* HfNbSi2C4 in P3m1: HSE06 mean density of states in a window of roughly ±0.2 eV centred on EF 0.304 states/eV per atom
* Cd3Sn2Se2Te3 in C2/m, -0.75% biaxial strain parallel to (001): r2SCAN mean density of states in a window of roughly ±0.2 eV centred on EF 0.085 states/eV per atom, E(ε) − E(0) 0.791 meV per atom, half-trace of the in-plane stress tensor (compression negative) -0.607 GPa
* Sn4CSi3 in Amm2, +0.5% biaxial strain parallel to (001): OFR2 mean density of states in a window of roughly ±0.2 eV centred on EF 0.102 states/eV per atom
* Mo2NiCuAl6 in Amm2: LAK mean density of states in a window of roughly ±0.2 eV centred on EF 0.378 states/eV per atom
* Tb2O3 in P-3m1: OFR2 mean density of states in a window of roughly ±0.2 eV centred on EF 2.048 states/eV per atom, DOS spin polarization near EF -100 %, largest single-site spin moment (m_max) 5.735 μ_B
* Fr2PdF5 in P4/mmm, +0.5% biaxial strain in the (001) plane: MS-B86bl mean density of states in a window of roughly ±0.2 eV centred on EF 0.071 states/eV per atom
* Al4N2AsBi in P3m1, P = 10 GPa: r2SCAN mean density of states in a window of roughly ±0.2 eV centred on EF 0.208 states/eV per atom
* YRuIr in Imma: r2SCAN (remark: doubtful: the average over energy may be far from the value at the Fermi level itself, and can even change the other way) mean density of states in a window of roughly ±0.2 eV centred on EF 0.906 states/eV per atom
* C3Si7 in Cm, +0.8% biaxial strain parallel to (001): GFN1-xTB (tight binding) mean density of states in a window of roughly ±0.2 eV centred on EF 0.049 states/eV per atom, E(ε) − E(0) 1.438 meV per atom, half-trace of the in-plane stress tensor (compression negative) 2.004 GPa
* Fe6BSi2 in P-62m, +3% biaxial strain parallel to (0001): LDA mean density of states in a window of roughly ±0.2 eV centred on EF 0.829 states/eV per atom, DOS spin polarization near EF -40.59 %, largest single-site spin moment (m_max) 2.046 μ_B
* Pt2Al3 in P-3m1: PBEsol mean density of states in a window of roughly ±0.2 eV centred on EF 0.173 states/eV per atom
* TiZr2C2 in Immm, +1% biaxial strain parallel to (001): PBEsol mean density of states in a window of roughly ±0.2 eV centred on EF 0.509 states/eV per atom, E(ε) − E(0) 3.688 meV per atom, half-trace of the in-plane stress tensor (compression negative) 4.139 GPa
* BaMg2Au2 in I4/mmm, uniaxial [001] strain of +0.75%: r2SCAN mean density of states in a window of roughly ±0.2 eV centred on EF 0.436 states/eV per atom, E(ε) − E(0) 0.132 meV per atom, uniaxial tensile stress (negative in compression) 0.321 GPa
* Mg2La2Sb2O in I4/mmm: r2SCAN mean density of states in a window of roughly ±0.2 eV centred on EF 0.548 states/eV per atom, Voigt–Reuss–Hill shear modulus 42.95 GPa, Hill Young's modulus EH 107.4 GPa, elastic modulus C11 112.7 GPa, elastic modulus C12 61.65 GPa, elastic modulus C13 38.05 GPa
* Ca2PdAu3In2 in P3m1, -1% biaxial strain in the (0001) plane: HSE06 mean density of states in a window of roughly ±0.2 eV centred on EF 0.406 states/eV per atom
* Ta2C in I4/mcm, with the lattice vectors of Ta2B: r2SCAN mean density of states in a window of roughly ±0.2 eV centred on EF 0.445 states/eV per atom
* SnInO4 in I-4m2, -3.6% biaxial strain parallel to (110): r²SCAN+rVV10 mean density of states in a window of roughly ±0.2 eV centred on EF 1.064 states/eV per atom
* W2Au in C2/m: HISS mean density of states in a window of roughly ±0.2 eV centred on EF 0.470 states/eV per atom
* Au3Cu2 in P-3m1, +3.6% uniaxial strain along [11-20], other dimensions held: HSE06 mean density of states in a window of roughly ±0.2 eV centred on EF 0.234 states/eV per atom
* FePdNi in C2/m: r²SCAN+rVV10 mean density of states in a window of roughly ±0.2 eV centred on EF 0.611 states/eV per atom, DOS spin polarization near EF -58.39 %, largest single-site spin moment (m_max) 3.191 μ_B
* rutile-type RuO2, [100]–[001] shear strain: +4.5%: PBEsol mean density of states in a window of roughly ±0.2 eV centred on EF 0.589 states/eV per atom, E(ε) − E(0) 7.489 meV per atom, stress in shear 5.190 GPa
* Y2Ag2Al3 in C2/m: LDA mean density of states in a window of roughly ±0.2 eV centred on EF 0.505 states/eV per atom
* MoRu8 in I4/mmm: r2SCAN mean density of states in a window of roughly ±0.2 eV centred on EF 1.053 states/eV per atom, Voigt–Reuss–Hill shear modulus 173.2 GPa, Hill Young's modulus EH 441.1 GPa, elastic modulus C11 597.9 GPa, elastic modulus C12 123.5 GPa, elastic modulus C13 251.6 GPa
* CuIn2Bi in R3m: AM05 mean density of states in a window of roughly ±0.2 eV centred on EF 0.447 states/eV per atom, average vF 8.920 10⁵ m/s